rutile TiO2 with 4 interstitial H and 1 Ti vacancy in 8 formula units (lowest arrangement found, stress-free, space group P1, the ideal rutile cell's axes a ≤ b, single domain at 0 K and fixed strain) was studied in r²SCAN+rVV10 with PBEsol's Born charges and ε∞ (remark: this method missed its lab check; undoped rutile TiO2 comes out much too soft), where its orientationally averaged static dielectric constant equals 71.0, its zero-frequency relative permittivity along a equals 67.7, its static εr along b equals 81.9 and its static relative permittivity along the c axis equals 63.4.

tetragonal (P42/nmc) HfO2 with Si on 6.25% of the cation sites and Ce on 6.25% of the cation sites (stress-free, one quasi-random Hf28Si2Ce2O64 cell) was studied in DFT (LDA) (remark: the same calculation in r2SCAN+rVV10 missed its lab check; the tetragonal cell is distorted, and is tetragonal only on average; the cell is held, and may deform if free; linear only in small fields), where its tr(ε^S)/3 (static, relative) equals 35.9, its lowest eigenvalue of the clamped static dielectric tensor equals 19.4, its intermediate principal clamped static permittivity ε^S equals 39.6 and its highest principal static relative permittivity at constant strain equals 48.8.

P21/c Hf₀.₅Zr₀.₅O₂ with 6.25% of the cations replaced by La, charge-balanced by O vacancies at 1.56% site concentration (polar-phase (001) in-plane lattice, ε∥ = -1%, this phase in its lowest-energy epitaxial orientation, single quasirandom Hf₁₅Zr₁₅La₂O₆₃ supercell) was studied in DFT (r2SCAN) (remark: not checked against measurements), where its tr(ε^S)/3 (static, relative) equals 19.2, its clamped out-of-plane static dielectric constant with the long axis normal to the film and the 2-fold axis in-plane equals 16.6, its orientationally averaged ε∞ equals 4.71, its lowest eigenvalue of the clamped static dielectric tensor equals 16.2, its intermediate principal clamped static permittivity ε^S equals 20.4 and its highest principal static relative permittivity at constant strain equals 20.9.

Within r²SCAN+rVV10, polar orthorhombic Hf₀.₅Zr₀.₅O₂ whose cation sites are 6.25% Y and 3.12% Ge, with 1.56% of the O sites vacant to compensate (fully relaxed Zr₁₅Hf₁₄Y₂GeO₆₃ supercell, one special quasi-random structure) is found to have a tr(ε^S)/3 (static, relative) of 24.0, a clamped static relative permittivity along a (long axis) of 20.3, a static dielectric tensor component ε22 at constant strain of 25.0 and a κ along the polar axis c (static, fixed strain) of 26.8.

monoclinic (P21/c) HfO2 with Ti on 18.8% of the cation sites (stress-free, one quasi-random Hf26Ti6O64 cell) was studied in hybrid DFT (HSE06), where its tr(ε^S)/3 (static, relative) equals 20.6, its lowest eigenvalue of the clamped static dielectric tensor equals 15.9, its intermediate principal clamped static permittivity ε^S equals 20.7 and its highest principal static relative permittivity at constant strain equals 25.3.

Within DFT-PBEsol, polar orthorhombic ZrO₂ whose cation sites are 3.12% La and 3.12% Y, with 1.56% of the O sites vacant to compensate (fully relaxed Zr₃₀LaYO₆₃ supercell, one special quasi-random structure) is found to have a tr(ε^S)/3 (static, relative) of 26.8, a clamped static relative permittivity along a (long axis) of 23.1, a static dielectric tensor component ε22 at constant strain of 28.3 and a κ along the polar axis c (static, fixed strain) of 29.0.

Within r²SCAN+rVV10, P42/nmc-phase Hf₀.₅Zr₀.₅O₂ whose cation sites are 12.5% In and whose O sites are 3.12% vacant, the vacancies compensating the dopant (fully relaxed Hf₁₄Zr₁₄In₄O₆₂ supercell, one special quasi-random structure) (remark: this method missed its lab check; the cell is held, and may deform if free; linear only in small fields; functionals disagree widely) is found to have a tr(ε^S)/3 (static, relative) of 54.6, a lowest eigenvalue of the clamped static dielectric tensor of 20.0, an intermediate principal clamped static permittivity ε^S of 65.3 and a highest principal static relative permittivity at constant strain of 78.4.

the polar Pca2₁ phase of ZrO₂ with 6.25 cat.% Al and compensating vacancies on 1.56% of O sites ((111) epitaxial film, +1% biaxial strain, alloy modeled by one Zr₃₀Al₂O₆₃ SQS) was studied in DFT (LDA) (remark: not checked against measurements), where its tr(ε^S)/3 (static, relative) equals 29.3, its low-frequency dielectric constant along the growth direction at constant strain equals 32.1, its orientationally averaged ε∞ equals 5.37, its clamped static relative permittivity along a (long axis) equals 21.8, its static dielectric tensor component ε22 at constant strain equals 28.9 and its κ along the polar axis c (static, fixed strain) equals 37.3.

Hf₀.₅Zr₀.₅O₂ in the polar orthorhombic Pca2_1 structure with Ca replacing 3.12% of the cations and O vacancies on 1.56% (compensating) and 3.12% (uncompensated) of the O sites (fully relaxed Zr₁₆Hf₁₅CaO₆₁ supercell, one special quasi-random structure) was studied in DFT (LDA) (remark: not checked against measurements), where its tr(ε^S)/3 (static, relative) equals 24.0, its orientationally averaged ε∞ equals 5.91, its clamped static relative permittivity along a (long axis) equals 20.5, its static dielectric tensor component ε22 at constant strain equals 25.8 and its κ along the polar axis c (static, fixed strain) equals 25.5.

Within DFT-PBEsol, tetragonal (P42/nmc) ZrO2 with Y on 6.25% of the cation sites and compensating vacancies on 1.56% of the O sites (clamped to the polar phase's (111) plane at +1% biaxial strain, in its own lowest orientation, one quasi-random Zr30Y2O63 cell) (remark: the same calculation in r2SCAN+rVV10 missed its lab check) is found to have a tr(ε^S)/3 (static, relative) of 45.8, a clamped out-of-plane static dielectric constant, with the fourfold axis tilted about 55° from the normal of 33.3, a lowest eigenvalue of the clamped static dielectric tensor of 21.6, an intermediate principal clamped static permittivity ε^S of 42.3 and a highest principal static relative permittivity at constant strain of 73.5.

Within DFT (r2SCAN), P42/nmc-phase Hf₀.₅Zr₀.₅O₂ whose cation sites are 18.8% Gd and whose O sites are 4.69% vacant, the vacancies compensating the dopant (fully relaxed Hf₁₃Zr₁₃Gd₆O₆₁ supercell, one special quasi-random structure) (remark: the same calculation in r2SCAN+rVV10 missed its lab check; the tetragonal cell is distorted, and is tetragonal only on average; nearer to cubic than to tetragonal) is found to have a tr(ε^S)/3 (static, relative) of 31.7, a lowest eigenvalue of the clamped static dielectric tensor of 27.8, an intermediate principal clamped static permittivity ε^S of 30.4 and a highest principal static relative permittivity at constant strain of 36.8.

the monoclinic polymorph of Hf₀.₅Zr₀.₅O₂ (space group P21/c) (polar-phase (111) in-plane lattice, ε∥ = 0%, this phase in its lowest-energy epitaxial orientation, single quasirandom Hf₁₆Zr₁₆O₆₄ supercell) was studied in DFT (LDA) (remark: not checked against measurements; the monoclinic phase is strongly distorted), where its tr(ε^S)/3 (static, relative) equals 23.5, its static out-of-plane κ at fixed strain, long axis ≈55° and twofold axis ≈55° from the film normal, normal within its acute angle equals 21.0, its orientationally averaged ε∞ equals 5.12, its lowest eigenvalue of the clamped static dielectric tensor equals 16.2, its intermediate principal clamped static permittivity ε^S equals 22.5 and its highest principal static relative permittivity at constant strain equals 31.6.

Within DFT-PBEsol, monoclinic HfO₂ (P21/c) with uncompensated O vacancies on 1.56% of O sites (in-plane lattice fixed to that of the (111)-oriented polar phase under -2% biaxial strain, own lowest-energy orientation, Hf₃₂O₆₃ supercell) (remark: not checked against measurements; the monoclinic phase is strongly distorted) is found to have a tr(ε^S)/3 (static, relative) of 20.6, a static out-of-plane κ at fixed strain, long axis ≈55° and twofold axis ≈55° from the film normal, normal within its acute angle of 19.9, an orientationally averaged ε∞ of 5.10, a lowest eigenvalue of the clamped static dielectric tensor of 15.2, an intermediate principal clamped static permittivity ε^S of 20.1 and a highest principal static relative permittivity at constant strain of 26.4.

Within DFT (LDA), rutile-type TiO₂ with 1 Gd on the Ti sublattice and 1 F on the O sublattice per 8-formula-unit cell (lowest-energy arrangement identified, unstressed, P1, a ≤ b in the ideal rutile setting, single-domain constant-strain response at 0 K) (remark: the same calculation in r2SCAN+rVV10 missed its lab check; the cell is polar, so this may be a frozen ferroelectric's response; undoped rutile TiO2 comes out much too soft) is found to have an orientationally averaged static dielectric constant of 65.3, a zero-frequency relative permittivity along a of 71.5, a static εr along b of 57.2 and a static relative permittivity along the c axis of 67.2.

the polar Pca2₁ phase of Hf₀.₂₅Zr₀.₇₅O₂ with 12.5 cat.% Y and compensating vacancies on 3.12% of O sites (fully relaxed Zr₂₁Hf₇Y₄O₆₂ supercell, one special quasi-random structure) was studied in DFT (LDA) (remark: a more distorted form of the stress-free polar phase is lower), where its tr(ε^S)/3 (static, relative) equals 26.2, its clamped static relative permittivity along a (long axis) equals 21.7, its static dielectric tensor component ε22 at constant strain equals 24.9 and its κ along the polar axis c (static, fixed strain) equals 32.1.

Ti-substituted HfO₂ (monoclinic, P21/c) with a Ti cation fraction of 9.38% (fully relaxed Hf₂₉Ti₃O₆₄ supercell, one special quasi-random structure) was studied in r²SCAN+rVV10, where its tr(ε^S)/3 (static, relative) equals 19.0, its lowest eigenvalue of the clamped static dielectric tensor equals 15.1, its intermediate principal clamped static permittivity ε^S equals 19.9 and its highest principal static relative permittivity at constant strain equals 22.0.